Crystal, Space group, Case, Method, Remark, Result
a single H adatom on monolayer WS2, -, -, rev-vdW-DF2, the same calculation in r2SCAN+rVV10 missed its lab check on barriers, hopping diffusion barrier in the easiest direction 0.274 eV
cubic BAs, F-43m, "Bi on As's site, with the pure elements as reservoirs", r²SCAN with HSE06 band edges, not checked against measurements, formation energy with Fermi level in mid gap 2.63 eV; most stable charge with Fermi level in mid gap 0.00 e
diamond cubic Si, Fd-3m, "C on Si's site next to N on Si's site, net spin 1 μB at charge 0 and 0 μB at charge -1", DFT-HSE06, -, mass-weighted displacement ΔQ between the charge states (0/-1) 0.87 amu^½ Å; largest displacement of an atom between the charge states (0/-1) 0.08 Å
reaction Ni(iPr-amd)2* → Ni(CH3CH(CH3)NC(CH2)NCH(CH3)CH3)(iPr-amd)* + H* on Ni/Si-terminated NiSi(111) precovered with 3.9 I per nm², -, "1.54 nm² cell, iPr-amd: N,N'-diisopropylacetamidinate", RPBE//rev-vdW-DF2, "the barrier may be too high, as the path starts above the reactants' lowest state; the reactant is unbound in this method, so this means little", activation barrier from the adsorbed reactant 1.87 eV
monoclinic hafnium oxide, -, "scandium-tungsten pair (Sc_Hf–W_Hf), charge +2, spin 1/2, about C1 symmetry, nucleus: O with 2 Hf at 2.14 to 2.25 Å and 1 Sc at 2.18 Å, with the most spin", DFT-HSE06, -, net p spin on the atom (in its PAW sphere) 0.669 electrons
bilayer of a-Al2O3 on top of a-SiO2, -, Si atom (bonded to 4 O at 1.58 to 1.81 Å; 2.4 Å from the defect's centre; 4.5 Å into the amorphous SiO2 from the interface) at an O vacancy (charge +2; 2.9 Å into the amorphous SiO2 from the interface) in a stack, r²SCAN ΔSCF on HSE06 geometries, atoms' shifts narrowly missed their lab check; one small model of the interface; the frozen core made Si's shifts 12% too large in test molecules, core-level Si 2p binding-energy shift (relative to the same atom without the defect) 2.71 eV
"missing O atom with F added, near the boundary of amorphous HfO2 on amorphous Al2O3", -, 0.1 Å into the amorphous Al2O3 from interface 1, DFT-r2SCAN, one site in one model; the defect moves or rebonds away from this site; a lower structure may be missing; includes a wider rearrangement of the stack; not checked against measurements, "passivation reaction energy (negative if exothermic) exchanging atoms with F2 molecules (Fermi level at mid-gap of amorphous HfO2) -3.76 eV; passivation reaction energy (negative if exothermic) from HF, releasing 1/2 H2 (Fermi level at mid-gap of amorphous HfO2) -0.94 eV"
4H-SiC, P63mc, "Ge on Si's site next to interstitial H, on the quasi-cubic site of Si, net spin 1 μB at charge 0 and 0 μB at charge -1", DFT-HSE06, one charge is never the lowest (negative U); the pair isn't bound at some charges, transition level above valence band (0/-1) 1.22 eV; transition level below conduction band (0/-1) 1.92 eV